Calculated properties

1. CaZrHf$_2$O$_7$ (space group C2): r2SCAN+rVV10 mean atomic volume 15.1 Å^3/atom
2. rutile (titanium dioxide): GGA-PBEsol (remark: without LO-TO splitting) maximum zone-center phonon frequency (no LO-TO splitting) 795 cm-1 [expt.: highest zone-centre phonon = 826 cm⁻¹ (rutile, B2g, highest Raman-active mode)]
3. WReS3Te (space group P3m1): LDA electronic DOS in a window of about ±0.2 eV centered on the Fermi energy 0.384 states/eV per atom
4. CaRu$_2$S$_4$O$_2$ (space group C2): SCAN+rVV10 mean atomic volume 16.4 Å^3/atom
5. LaAuZnSb$_2$ (space group P3m1): HSE mean atomic volume 27.9 Å^3/atom
6. hexagonal K3Bi (space group P63/mmc): PET-OMAD-S (machine-learned potential) B$_0$ 11 GPa
7. ZrWO$_4$ (space group Cmmm): WC electronic DOS in a window of about ±0.2 eV centered on the Fermi energy 0.766 states/eV per atom
8. TiZr2Zn3 (space group P4/mmm): GGA-PBEsol (remark: doubtful) polarization-averaged intraband plasma energy 1.668 eV, ω$_p$ (basal plane) 1.738 eV, intraband plasma energy for polarisation parallel to the c axis 1.520 eV, ⟨ρλ⟩ (orientational average) 59.09 10⁻¹⁶ Ω m², basal-plane ρλ 54.73 10⁻¹⁶ Ω m², ρλ figure of merit for c-axis transport 70.29 10⁻¹⁶ Ω m²